Calculated properties

α-cristobalite SiO2(101) with 4.9 single silanols per nm², band of the symmetric C-H stretch of CH3 bonded to O (2 modes per cell) at the reacting site after the step O-Hf(OMe)3* + H2S → O-Hf(OMe)2(SH)* + MeOH (earlier: Hf(OMe)4 monomer binds at O-H and loses OMe as MeOH), 1.6 nm² cell
functional: PBEsol
remark: not checked against measurements; the product may have lower forms; rough, from few k-points
infrared band strength per cell, summed over the two in-plane axes: 110 km/mol